Computed values

Calculations on nitrogen on the oxygen site adjacent to nitrogen on the oxygen site in monoclinic ZrO2 (charge +3, spin 1/2, on the O site with 3 Zr at a mean 2.09 Å and the O site with 3 Zr at a mean 2.09 Å, about C1 symmetry, nucleus: Zr with 6 O at 2.04 to 2.26 Å and 1 N at 2.49 Å, 2.49 Å from the atom with the most spin) with HSE06 (remark: the isotropic part is numerically unsure by about 3 MHz; the isotropic part lacks core polarization) yield an isotropic hyperfine parameter a for zirconium-91 of -13.2 MHz.
With DD-PBE0 on HSE06 geometries, we obtain for magnesium on the hafnium site adjacent to lanthanum on the hafnium site in HfZrO4 (space group Pc) (polar orthorhombic phase, Hf and Zr in alternate (001) planes, charge 0, spin 1/2, about C1 symmetry, nucleus: Zr with 7 O at 2.05 to 2.27 Å, 2.09 Å from the atom with the most spin) (remark: a lower, rearranged state exists; the isotropic part is numerically unsure by about 3 MHz; the isotropic part lacks core polarization) an isotropic hyperfine parameter a for zirconium-91 of 13.2 MHz.